Computed values

## V<sub>8</sub>O<sub>15</sub> (space group P-1), +2.25% axial strain along [010] at fixed cross-section
r²SCAN+D3(BJ) results
net magnetization: 0.43 μB per atom

## CrSiO3 (space group Pmma, No. 51), ↑↑↓
PBEsol+SOC results
net magnetization: 0.27 μB per atom

## ZrHfCrC (space group P-6m2)
MS0 results
net magnetization: 0.30 μB per atom

## D019 Fe<sub>3</sub>Ge (space group P6<sub>3</sub>/mmc), ε_[0001] = +1.2%, uniaxial
LDA results
net magnetization: 1.47 μB per atom
measured: unstrained Fe3Ge (Ni3Sn type, P63/mmc): saturation moment per atom 1.43 μB

## Sc3CrN (space group Pm-3m)
r2SCAN results
remark: not the ground state
net magnetization: 1.11 μB per atom

## Co2B (space group I4/mcm), -1.2% biaxial strain in the (001) plane
PBEsol results
net magnetization: 0.60 μB per atom
measured: unstrained Co2B (Al2Cu type, I4/mcm): saturation moment per atom 0.507 μB (bulk magnetic measurements)

## CuPt<sub>5</sub>Co<sub>4</sub> (space group P4/mmm), (001)-plane biaxial strain: +3%, cell clamped out of plane
LDA results
net magnetization: 0.94 μB per atom

## Ni<sub>9</sub>Co<sub>2</sub>Pt (space group P4/mmm), P = 4 GPa
PBEsol results
net magnetization: 0.77 μB per atom